compound; space group; case; functional; low-frequency dielectric constant
scandium niobate; F-43m; cell parameters taken from AlNbO4; r2SCAN+D3(BJ)-ATM; 6.3